Computed values

Li-Au-Bi compound Li2AuBi (#216), r²SCAN geometry
functional: LAK + Boltzmann transport with a constant mean free path
remark: the same calculation in r2SCAN missed its lab check; the lattice has imaginary phonons at 295 K in one or more functionals
apparent carrier density 1/(e·abs(⟨RH⟩)) at 295 K: 0.730 ×10²² cm⁻³
Hall mobility per nanometre of carrier mean free path (T = 295 K): 2.13 cm²/Vs

CsCl-type ZrRu, r²SCAN geometry
functional: r2SCAN + spin-orbit coupling + Boltzmann transport with a constant mean free path
remark: the same calculation in r2SCAN missed its lab check
apparent carrier density 1/(e·abs(⟨RH⟩)) at 295 K: 2.34 ×10²² cm⁻³
Hall mobility per nanometre of carrier mean free path (T = 295 K): 1.52 cm²/Vs

Ga (Cmce), r2SCAN structure, axes a < c < b
functional: r2SCAN + spin-orbit coupling + Boltzmann transport with a constant mean free path
remark: the same calculation in r2SCAN missed its lab check; so anisotropic that a polycrystal's value can lie far from the mean
apparent carrier density 1/(e·abs(⟨RH⟩)) at 295 K: 17.8 ×10²² cm⁻³
Hall mobility per nanometre of carrier mean free path (T = 295 K): 0.180 cm²/Vs

Ca-Cu-Al compound Ca3Cu2Al7 (#166), r²SCAN geometry
functional: LAK + Boltzmann transport with a constant mean free path
remark: the same calculation in r2SCAN missed its lab check
apparent carrier density 1/(e·abs(⟨RH⟩)) at 295 K: 4.13 ×10²² cm⁻³
Hall mobility per nanometre of carrier mean free path (T = 295 K): 0.939 cm²/Vs

1T-nickel ditelluride, r²SCAN geometry
functional: LAK + Boltzmann transport with a constant mean free path
remark: the same calculation in r2SCAN missed its lab check; without dispersion, so weakly bound layers or chains may lie too far apart
apparent carrier density 1/(e·abs(⟨RH⟩)) at 295 K: 1.85 ×10²² cm⁻³
Hall mobility per nanometre of carrier mean free path (T = 295 K): 2.16 cm²/Vs

LaPt2Ge2 (P21/c), r2SCAN structure, axes b < c < a
functional: r2SCAN + Boltzmann transport with a constant mean free path
remark: this method missed its lab check; the bands' parts of the mean Hall coefficient nearly cancel, so unequal scattering could change even its sign; so anisotropic that a polycrystal's value can lie far from the mean
apparent carrier density 1/(e·abs(⟨RH⟩)) at 295 K: 7.35 ×10²² cm⁻³
Hall mobility per nanometre of carrier mean free path (T = 295 K): 0.406 cm²/Vs

Pd-Bi compound Pd5Bi2 (#12), crystal structure from r²SCAN, cell edges b, c, a in order of increasing length
functional: r2SCAN + spin-orbit coupling + Boltzmann transport with a constant mean free path
remark: the same calculation in r2SCAN missed its lab check
apparent carrier density 1/(e·abs(⟨RH⟩)) at 295 K: 4.44 ×10²² cm⁻³
Hall mobility per nanometre of carrier mean free path (T = 295 K): 0.676 cm²/Vs

yttrium palladium silicide YPd2Si2 (#139), r²SCAN geometry
functional: r2SCAN + spin-orbit coupling + Boltzmann transport with a constant mean free path
remark: the same calculation in r2SCAN missed its lab check
apparent carrier density 1/(e·abs(⟨RH⟩)) at 295 K: 12.0 ×10²² cm⁻³
Hall mobility per nanometre of carrier mean free path (T = 295 K): 0.458 cm²/Vs

HfRhSn (P-62m), r2SCAN structure
functional: LAK + Boltzmann transport with a constant mean free path
remark: the same calculation in r2SCAN missed its lab check; so anisotropic that a polycrystal's value can lie far from the mean; numerically unsure, as it hardly conducts in one direction
apparent carrier density 1/(e·abs(⟨RH⟩)) at 295 K: 0.117 ×10²² cm⁻³

yttrium cobalt silicide YCoSi2 (#63), geometry optimized at the r²SCAN level, axis convention c < a < b
functional: HSE06 + Boltzmann transport with a constant mean free path
remark: the same calculation in r2SCAN missed its lab check; so anisotropic that a polycrystal's value can lie far from the mean
apparent carrier density 1/(e·abs(⟨RH⟩)) at 295 K: 4.49 ×10²² cm⁻³
Hall mobility per nanometre of carrier mean free path (T = 295 K): 1.08 cm²/Vs

half-Heusler LiInSn, r²SCAN geometry
functional: r2SCAN + Boltzmann transport with a constant mean free path
remark: this method missed its lab check; its Fermi surface is small, so slight doping could change this greatly; the bands' parts of the mean Hall coefficient nearly cancel, so unequal scattering could change even its sign
apparent carrier density 1/(e·abs(⟨RH⟩)) at 295 K: 0.127 ×10²² cm⁻³
Hall mobility per nanometre of carrier mean free path (T = 295 K): 2.38 cm²/Vs

Li-Sn compound LiSn (#10), crystal structure from r2SCAN, cell edges b, a, c in order of increasing length
functional: HSE06 + Boltzmann transport with a constant mean free path
remark: the same calculation in r2SCAN missed its lab check; so anisotropic that a polycrystal's value can lie far from the mean
apparent carrier density 1/(e·abs(⟨RH⟩)) at 295 K: 5.76 ×10²² cm⁻³
Hall mobility per nanometre of carrier mean free path (T = 295 K): 0.804 cm²/Vs

barium tantalum selenide BaTaSe3 (#194), r²SCAN geometry
functional: PBEsol + Boltzmann transport with a constant mean free path
remark: the same calculation in r2SCAN missed its lab check; without dispersion, so weakly bound layers or chains may lie too far apart; so anisotropic that a polycrystal's value can lie far from the mean
apparent carrier density 1/(e·abs(⟨RH⟩)) at 295 K: 0.390 ×10²² cm⁻³
Hall mobility per nanometre of carrier mean free path (T = 295 K): 3.74 cm²/Vs

Ca-Rh-Sn compound CaRhSn2 (#63), r2SCAN-relaxed structure, a < c < b
functional: r2SCAN + spin-orbit coupling + Boltzmann transport with a constant mean free path
remark: the same calculation in r2SCAN missed its lab check
apparent carrier density 1/(e·abs(⟨RH⟩)) at 295 K: 2.36 ×10²² cm⁻³
Hall mobility per nanometre of carrier mean free path (T = 295 K): 1.37 cm²/Vs

LaGeI (P-3m1), r2SCAN structure
functional: r2SCAN + Boltzmann transport with a constant mean free path
remark: this method missed its lab check; without dispersion, so weakly bound layers or chains may lie too far apart; so anisotropic that a polycrystal's value can lie far from the mean; numerically unsure, as it hardly conducts in one direction
apparent carrier density 1/(e·abs(⟨RH⟩)) at 295 K: 0.237 ×10²² cm⁻³

tantalum rhodium phosphide TaRhP (#62), crystal structure from r2SCAN, cell edges b, a, c in order of increasing length
functional: r2SCAN + spin-orbit coupling + Boltzmann transport with a constant mean free path
remark: the same calculation in r2SCAN missed its lab check
apparent carrier density 1/(e·abs(⟨RH⟩)) at 295 K: 1.89 ×10²² cm⁻³
Hall mobility per nanometre of carrier mean free path (T = 295 K): 1.96 cm²/Vs